Q: What does r²SCAN give for V_O near the a-Al2O3/β-Ga2O3(-201) interface (6.0 Å into the β-Ga2O3 from interface 1, total charge 0, reaction: the O vacancy + H2 → 2 H on its cations) (remark: one path at one site in one model; not checked against measurements)?
A: The reverse activation energy is 1.98 eV.

Q: What does HSE06 give for Si dangling bond with mixed Ge/O/Si backbonding near the interface of a HfO2/SiO2 stack on Si0.75Ge0.25(001) pseudomorphic to Si (0.6 Å into the Si0.75Ge0.25 from interface 1, the upper (001) face of Si0.75Ge0.25 against SiO2, total charge 0, reaction: Si-H → bare Si + H on a nearby anion) (remark: one path at one site in one model; the products have a lower arrangement; this method missed its lab check)?
A: The reverse activation energy is 0.13 eV and the total-energy change from initial to final state is 3.18 eV.

Task: estimate the HSE06 result for a Si dangling bond (backed by two O and one Ge) near the interface of SiO2 on Ge(001) (1.1 Å into the amorphous SiO2 from interface 2, total charge +1, reaction: Si-H + H on an anion → bare Si + H2) (remark: one path at one site in one model; the bonds that change differ from those named; this method missed its lab check).
Answer: reverse activation energy 1.24 eV

Q: What does RPBE//r2SCAN+rVV10 give for the reaction SiH3* + H* → SiH2* + H2(g) (elimination from an adsorbed fragment; the group's H leaves with the other site's H) at two bonded surface atoms (Ge-SiH3 and Ge-H) on H-covered Ge(110) surface, apart from the reacting sites (surface cell area 1.36 nm²) (remark: not checked against measurements; other bonds change too)?
A: The reverse barrier from the adsorbed products is 0.84 eV.

Q: What does r2SCAN+rVV10 give for a Si dangling bond (backed by two Si and one O) near the interface of Al2O3 on Si(001) (0.6 Å into the Si from interface 1, the upper (001) face of Si against Al2O3, total charge 0, reaction: Si• + NH3 → Si-NH2 + H) (remark: one path at one site in one model; the bonds that change differ from those named; the released atom ends up bonded, not free; not checked against measurements)?
A: The reverse activation energy is 0.26 eV.

Task: estimate the LC-ωPBE result for a near-interface Si dangling bond with three C back-bonds at SiO2/4H-SiC(1-100) (0.3 Å into the 4H-SiC from interface 2, total charge 0, reaction: Si• + H2 → Si-H + H) (remark: one path at one site in one model; the end is hardly a minimum; the same calculation in HSE06 missed its lab check).
Answer: reverse activation energy 0.05 eV and total-energy change from initial to final state 0.64 eV

Q: What does r²SCAN give for V_O near the a-Al2O3/a-InGaZnO4 interface (6.4 Å into the amorphous InGaZnO4 from interface 1, total charge 0, reaction: the O vacancy + H2 → 2 H on its cations) (remark: one path at one site in one model; an end point may not be fully relaxed; more than one step, with one saddle converged; the path dips below its end; not checked against measurements)?
A: The reverse activation energy is 0.89 eV.

Q: What does r2SCAN+rVV10 give for oxygen vacancy near the a-SiO2/a-InGaZnO4 interface (model 2) (5.4 Å into the amorphous SiO2 from interface 1, total charge 0, reaction: Si-Si + H2S → Si-SH + H-Si) (remark: one path at one site in one model; an end point may not be fully relaxed; more than one step, with one saddle converged; not checked against measurements)?
A: The reverse activation energy is 1.64 eV.

Task: estimate the HSE06 result for a threefold-coordinated Ga with a dangling bond, bonded to two As and one O, near the interface of Al2O3 on the Ga-terminated GaAs(001) surface (0.8 Å into the GaAs from interface 1, the upper cation-terminated (001) face of GaAs against Al2O3, total charge 0, reaction: Ga-H + H′2 → Ga-H′ + HH′) (remark: one path at one site in one model; a doubtful saddle; no saddle lies above both ends; not checked against measurements).
Answer: reverse activation energy 0.95 eV

Q: What does HISS give for a near-interface O vacancy at Al2O3 on cation-terminated In0.5Ga0.5As(001) (0.1 Å into the In0.5Ga0.5As from interface 1, the upper cation-terminated (001) face of In0.5Ga0.5As against Al2O3, total charge +2, reaction: H in the O vacancy + H on a nearby anion → the vacancy + H2) (remark: one path at one site in one model; the products have a lower arrangement; not checked against measurements)?
A: The reverse activation energy is 0.21 eV and the total-energy change from initial to final state is 1.46 eV.

Task: estimate the r2SCAN+rVV10 result for the etch step *NbOF2 + *F → NbOF3(g) (the Nb is an adatom, and takes F from the terrace) on Nb(110) whose terrace holds 0.8 F atoms per nm² (surface unit cell of 1.23 nm²) (remark: not checked against measurements; the saddle may be that of another motion).
Answer: reverse barrier from the adsorbed products 0.13 eV

Task: estimate the r2SCAN+rVV10 result for the reaction O-SiH(NMe2)2* + H2O → O-SiH(NMe2)(OH)* + HNMe2 (co-reactant's ligand exchange; following O-H* + SiH(NMe2)3 → O-SiH(NMe2)2* + HNMe2; the grafted Si is bonded to one O of the surface) on hydroxylated α-cristobalite SiO2(101) with 4.9 single silanols per nm² (surface cell area 1.63 nm²) (remark: this method missed its lab check on barriers; a higher saddle may lie on the way; other bonds change too; the by-product is still bonded).
Answer: reverse barrier from the adsorbed products 0.48 eV